Simulation summary

Calculations on SnPb4TeS4 (space group R3m, #160) with Boltzmann equation in r²SCAN+rVV10 yield a mean relative spectral width of the phonon modes at room temperature from Boltzmann transport theory at the r²SCAN level of 12.20 %. With Boltzmann equation in r²SCAN, we obtain for Pt2CuS4 (space group Fd-3m, #227) (temperature: 300) a mean relative spectral width of the phonon modes at room temperature from Boltzmann transport theory at the r²SCAN level of 1.68 % and a Wigner coherence term as a fraction of the total lattice thermal conductivity at room temperature (r2SCAN, Boltzmann transport) of 2.81 %. With Boltzmann equation in r²SCAN, we obtain for Hf2Y2O7 pyrochlore a mean relative spectral width of the phonon modes at room temperature from Boltzmann transport theory at the r²SCAN level of 15.57 %. Calculations on NaCu3S3 (space group R-3) with Boltzmann equation in r²SCAN yield a mean relative spectral width of the phonon modes at room temperature from Boltzmann transport theory at the r²SCAN level of 9.07 %.